DFT results

germanium (Ge) [No. 227], (100) cleavage through a layer of substitutional Si on Ge sites, 1.55 Si per nm² or 1 per 4 primitive cells of the plane, neutral cell, cut between atomic planes 1.42 Å apart / r2SCAN (remark: not checked against measurements) / change in the work of rigid separation from the pure host value, per silicon atom: 0.52 eV / ideal cleavage strength (rigid separation): 24.9 GPa / relative change in cohesive strength (peak traction) vs. the pure crystal: 4.1 %